Simulation summary

Formula	Symmetry	Method	Result
tetragonal Cu₂Ga₂La	#139	r²SCAN	lowest zone-center optical phonon frequency (negative if imaginary) 39.24 cm-1
monoclinic ordered Pb₂HgSe₁.₅Te₁.₅	#8	PBEsol	ρ_calc 8.884 g/cc; nearest-neighbor distance averaged over all atoms 2.952 Å; cell length a 14.23 Å; unit-cell edge length b 4.390 Å; length of lattice vector c 12.15 Å; angle β between the conventional lattice vectors a and c 114.4 degrees